Calculated properties

formula, case, functional, remark, result
OH-terminated amorphous TiO₂ (4.1 OH nm⁻²), "reaction O-H* + Ru(C6H6)(chd) → O-Ru(chd)(C6H6·H)* (Ru(C6H6)(chd) = (benzene)(1,3-cyclohexadiene)ruthenium), slab cell with a surface area of 1.46 nm²", r²SCAN+rVV10, one patch of a glass that a learned potential made, H–C separation at the saddle point for the bond that forms 1.15 Å; Ru–O separation at the saddle point for the bond that forms 3.54 Å; d_TS(O–H) of the bond cleaved in the reaction 1.76 Å; lower bound on the imaginary frequency of the transition state 103 cm^-1
"Ru(0001), with a quarter layer of O in hcp hollows (2×2)", "reaction Pt(MeCp)Me3 → C9H15Pt* + H* (dissociative adsorption), 1.01 nm² cell", r²SCAN+rVV10, -, d(H–C) at the TS (bond cleaved) 1.65 Å; lower bound on the imaginary frequency of the transition state 828 cm^-1